Simulation summary

Ag₄CuAl₃ [P2/m] / MACE-MPA-0 (machine-learned potential) / lowest zone-center optical phonon frequency (negative if imaginary) 41.09 cm⁻¹
CdGeP₂ chalcopyrite, Sn_{P}, substitution level 1/16 / PBEsol (remark: doubtful) / total magnetization of the cell 0.104 μ_B / maximum local spin moment 0.017 μ_B
TiSiNbGe₃ [C2], (100)-oriented surface, 6.4 Å thick / r2SCAN+SOC / E_vac − E_F 4.30 eV
zinc-blende CdTe [F-43m], Re substituting for Cd, 1 in 16 / PBEsol+SOC / calculated HOMO-LUMO gap 0.000 eV
Co₂Ag [P-3m1] / EAM (force field) (remark: without LO-TO splitting) / highest optical phonon frequency at Γ 305 cm⁻¹
KZn4P3 [R-3m], (11-20) surface, 10.0 Å film / HSE06 / calculated E_g 1.48 eV
V₃Mo₅N₈ [P-6m2] / PET-OMat-S (machine-learned potential) / enthalpy of formation -0.73 eV atom⁻¹
Ge2STe [P21/m], (110) surface, 9.9 Å film / PBEsol / E_vac − E_CBM 4.29 eV
Ir₅Rh₄ [Immm], (001)-oriented surface, 22.8 Å thick / r2SCAN / E_vac − E_F 5.48 eV
BaSrAgB₂S₆ [Cm] / WC / enthalpy of formation -1.02 eV atom⁻¹
LuInO₃ [Pnma] / MACE-MPA-0+D3(BJ) (machine-learned potential) / cell volume per atom 12.6 Å³/atom
In4TeS3 [Pm], neutral In vacancy (site 1 of 4), 32-atom cell, from the pure elements / PBEsol / formation energy 2.99 eV
CaAgCu₃Ni [Cm] / PBEsol / B_0 114 GPa
Rb2CdF4 [I4/mmm], (001) surface, 6.9 Å film / LDA+SOC / ionization potential 5.80 eV
CeNiSi₄ [Cmcm] / PET-OMat-S (machine-learned potential) / G_VRH 45.35 GPa / E_Hill 119.2 GPa / maximum zone-centre vibrational frequency of the computational cell 399.0 cm⁻¹ / Voigt-Reuss-Hill Poisson ratio ν_VRH 0.314 / polycrystalline P-wave velocity 5.619 km/s / transverse wave speed c_T in a polycrystalline solid 2.926 km/s
MgLa₃Ce₃Sn [P-4m2] / PBEsol / mass per unit volume 7.173 g cm⁻³ / average nearest-neighbor distance 3.401 Å / unit-cell edge length a 4.865 Å / c-axis lattice parameter 9.587 Å / mean bond length at the La site for 12-fold coordination 3.429 Å / mean bond length at the Ce site for 12-fold coordination 3.417 Å
NbMo5 [C2/m], (010) surface, 4.5 Å film / HSE06 / E_vac − E_F 4.43 eV
Sr₃GaO [Pm-3m], Sr_{Ga}×, cell size N_atoms = 40 / r2SCAN / DOS within ~0.4 eV of E_F 0.564 states/eV per atom
Hf2Zr2VN5 [C2/m], (110) surface, 11.9 Å film / r2SCAN (remark: doubtful) / E_surf 2.78 J m⁻²
In₂AlAs₃ [C222₁] / PBEsol (remark: without LO-TO splitting) / highest optical phonon frequency at Γ 344 cm⁻¹
RbLi₂AcBiSb [C2/m] / PBEsol (remark: doubtful) / static k value 20.0
RbKCdSi [Amm2] / r2SCAN0 / calculated E_g 1.15 eV
KBr3 [R-3m], (10-10) surface, 10.7 Å film / HSE06 / E_vac − E_CBM 3.84 eV
Nb₆WPt [I4/mmm], Pt_{W}×, 32 atoms per supercell, pure elements as reference / r2SCAN / formation energy -1.26 eV
Sr3V2O8 [C2] / rMS-RPBEl (remark: doubtful) / electron band mass 2.23 mₑ
Be₄Hg₂Zn₂Te₅Se₃ [Cm] / PBEsol / electron band mass 0.10 mₑ
Ti3Ir2Ge3 [P-62m] / HSE06 / DOS within ~0.4 eV of E_F 0.471 states/eV per atom
InGa₃N₄ [R3m], Ge_{In}, substitution level 1/4 / r2SCAN / unit-cell edge length a 3.258 Å / c-axis lattice parameter 32.02 Å / average nearest-neighbor distance at the 4-coordinate dopant site 1.889 Å / lattice volume change on a per-atom basis -1.513 %
In₃Ga₂PSb₄ [Imm2], (100)-oriented surface, 4.4 Å thick / PBEsol / E_vac − E_CBM 3.97 eV
Ni8AgCu4Sn3 [Pmmm], Ge substituting for Sn (site 1 of 2), 1 in 6 / r2SCAN / unit-cell edge length a 3.824 Å / lattice constant b 6.884 Å / c-axis lattice parameter 7.641 Å / average nearest-neighbor distance at the 12-coordinate dopant site 2.542 Å / lattice volume change on a per-atom basis -1.465 %
Au₃Ge₂ [P-1] / PBEsol / enthalpy of formation 0.04 eV atom⁻¹
Au2BrI [P42cm], sheet, 2 layers / TASK / electron band mass 1.20 mₑ